According to r2SCAN+rVV10, rhombohedral ordered GaP$_{0.4}$As$_{0.6}$ (R3m) (remark: doubtful: it includes the strain energy of another functional's geometry) has an enthalpy of formation of -0.44 eV/atom.